Calculated properties

Compound & Case & Theory & Remark & Lost infrared intensity, normalised to one cell and quoted for a single line of matching height [km/mol] \\
\hline
SiO$_{2}$ (amorphous, surface OH: 4.1 nm⁻²) & loss peak (mostly the antisymmetric C-H stretch of CH3 bonded to C) in the infrared difference spectrum (after less before, reacting groups only, field normal to the surface, 20 cm-1 line width) of the step O-H* + O-Si(nPr)Cl2* → (O)2Si(nPr)Cl* + HCl (earlier: Si(nPr)Cl3 binds at O-H and loses Cl as HCl), 1.5 nm² cell & r2SCAN+rVV10 & not checked against measurements; one small patch, and a learned potential made the glass; the product may have lower forms & 5.9 \\